Task: estimate the r2SCAN+SOC result for the (001) surface of Nb4Ru (C2/m) (8.5 Å film).
Answer: workfunction 3.70 eV

Q: What does r2SCAN give for the PdMnP(100) surface (P4/nmm) (5.4 Å film)?
A: The workfunction is 4.36 eV.

Q: What does HSE06 give for the (110) surface of Pt5Ni4Cu (P4/mmm) (5.7 Å film)?
A: The workfunction is 4.82 eV.

Task: estimate the HSE06 result for the (001) surface of Pt6AuCu5 (Immm) (11.6 Å film).
Answer: workfunction 5.26 eV

Task: estimate the vdW-DF-C09 result for the (110) surface of SrInP (P4/nmm) (9.1 Å film).
Answer: workfunction 3.55 eV

Q: What does r2SCAN give for the Cr$_2$CoSe$_4$(110) surface (C2/m) (6.8 Å film)?
A: The workfunction is 5.11 eV.

Q: What does optB86b-vdW give for the Zn$_8$Hf(110) surface (I4/mmm) (11.7 Å film)?
A: The workfunction is 4.44 eV.

Task: estimate the r2SCAN+SOC result for the (001) surface of BaIr4Si4 (I4/m) (4.1 Å film).
Answer: workfunction 4.16 eV